Calculated properties

When a neutral Rh antisite on the vanadium site (Rh_V) in rhombohedral Hf2 Rh1 V3 [R-3m] (24-atom simulation cell, with respect to the elemental phases) is calculated with rev-vdW-DF2 (remark: doubtful: it includes the strain energy of another functional's geometry), the E_form is -1.0 eV.

We ran hybrid DFT (HSE06) on a neutral vacancy on the Zn sublattice (VZn) (site 2 of 2) in trigonal Hg2 Se1 Te3 Zn2 [P3m1] (32-atom simulation cell, with respect to the elemental phases) (remark: doubtful: it includes the strain energy of another functional's geometry) and found that its E_form is 3.0 eV.

We ran DFT-PBEsol on the neutral H interstitial (H_i) in monoclinic Nb1 Pt7 [C2/m] (platinum-rich, 32 atoms/cell) and found that its E_form is 0.4 eV.

When a neutral vacancy on the Ni sublattice (VNi) in tetragonal Mg4 Ni1 Rh1 [P4/mmm] (24-atom simulation cell, with respect to the elemental phases) is calculated with DFT-PBEsol, the E_form is 0.7 eV.

When a neutral Y vacancy in YNi2B2C [I4/mmm] (30-atom cell, from the pure elements) is calculated with SevenNet-l3i5 (machine-learned potential), the E_form is 4.3 eV.

We ran DFT (r2SCAN) on the neutral H interstitial (H_i) in cubic Mg1 Rh4 Sc1 [F-43m] (24-atom simulation cell, with respect to the elemental phases) (remark: doubtful: it includes the strain energy of another functional's geometry) and found that its E_form is 0.2 eV.

When a neutral Ta vacancy (14-fold site) in Ta4V3 [P6/mmm] (28-atom cell, V-rich) is calculated with hybrid DFT (HSE06) (remark: doubtful: it includes the strain energy of another functional's geometry), the E_form is 3.6 eV.

When a neutral La vacancy in La2Pd3IrSn4 [P-4m2] (30-atom cell, from the pure elements) is calculated with DFT-PBEsol, the E_form is 4.1 eV.

We ran MACE-MPA-0 (machine-learned potential) on a neutral Fe vacancy in TiFe6Sn6 [P6/mmm] (39-atom cell, from the pure elements) (remark: not the ground state) and found that its E_form is 0.5 eV.

We ran DFT (LDA) on a neutral C antisite on the N site (CN) in monoclinic C3 N2 Ti8 [C2/m] (26-atom simulation cell, with respect to the elemental phases) (remark: doubtful: it includes the strain energy of another functional's geometry) and found that its E_form is 2.7 eV.

When a neutral Al vacancy in Ga2Al2PAs3 [Fmm2] (40-atom cell, from the pure elements) is calculated with r²SCAN+rVV10, the E_form is 4.7 eV.

We ran SG4 on a neutral Zn antisite on the La site (ZnLa) (17-fold site) in triclinic Au3 La3 Zn8 [P-1] (28-atom simulation cell, with respect to the elemental phases) (remark: doubtful: it includes the strain energy of another functional's geometry) and found that its E_form is 2.7 eV.

We ran DFT (r2SCAN) on a neutral vacancy on the Al sublattice (VAl) (next to 10 Al and 1 Co) in orthorhombic Al12 Co1 Fe1 [Amm2] (28-atom simulation cell, with respect to the elemental phases) and found that its E_form is 0.1 eV.

We ran hybrid DFT (HSE06) on a neutral vacancy on the P sublattice (VP) (next to 3 Fe and 6 Mn) in hexagonal MnFeP [P-62m] (27-atom simulation cell, with respect to the elemental phases) (remark: doubtful: it includes the strain energy of another functional's geometry) and found that its E_form is 1.8 eV.

When a neutral Sb vacancy in Ti5In2Sb [I4/mmm] (32-atom cell, from the pure elements) is calculated with hybrid DFT (HSE06) (remark: doubtful: it includes the strain energy of another functional's geometry), the E_form is 5.7 eV.

We ran OFR2 on a neutral Pd antisite on the Fe site (PdFe) (next to 3 Fe, 8 Ni and 1 Pd) in triclinic Fe4 Ni7 Pd1 [P-1] (24-atom simulation cell, with respect to the elemental phases) (remark: doubtful: it includes the strain energy of another functional's geometry) and found that its E_form is 0.0 eV.

We ran DFT (r2SCAN) on a neutral C vacancy (site 1 of 3) in Hf5ZrC6 [P-3m1] (36-atom cell, from the pure elements) and found that its E_form is 1.3 eV.

When a neutral Y antisite on the Ir site (Y_Ir) in rhombohedral Ir3 V1 Y2 [R-3m] (24-atom simulation cell, with respect to the elemental phases) is calculated with r²SCAN-L (remark: doubtful: it includes the strain energy of another functional's geometry), the E_form is 3.6 eV.

When a neutral vacancy on the S sublattice (VS) (next to 2 Mo and 1 Nb) in a sheet of Mo2 Nb1 S10 W2 (30-atom simulation cell, with respect to the elemental phases) is calculated with hybrid DFT (HSE06) (remark: doubtful: it includes the strain energy of another functional's geometry), the E_form is 2.9 eV.

We ran PET-OMat-S (machine-learned potential) on a neutral vacancy on the Cu sublattice (VCu) (next to 3 Ag and 9 Cu) in rhombohedral Ag1 Co1 Cu3 [R3m] (35-atom simulation cell, with respect to the elemental phases) and found that its E_form is 1.0 eV.

We ran PET-MAD-S 1.6 (machine-learned potential) on a neutral Se antisite on the Pt site (SePt) (site 2 of 2) in trigonal Pt3 Se10 Zr2 [P-3m1] (45-atom simulation cell, with respect to the elemental phases) (remark: doubtful: it includes the strain energy of another functional's geometry) and found that its E_form is 2.2 eV.

We ran PET-MAD-S 1.6 (machine-learned potential) on a neutral Hf vacancy in Hf4Ru7Si6 [Im-3m] (34-atom cell, from the pure elements) and found that its E_form is 4.8 eV.

When a neutral B vacancy (4-fold site) in IrB3 [P63/mmc] (32-atom cell, Ir-rich) is calculated with r²SCAN+D3(BJ)+SOC, the E_form is 0.5 eV.

When a neutral vacancy on the Pd sublattice (VPd) in rhombohedral Co1 Pd2 Sc4 Zn1 [R-3m] (32-atom simulation cell, with respect to the elemental phases) is calculated with AM05 (remark: doubtful: it includes the strain energy of another functional's geometry), the E_form is 2.3 eV.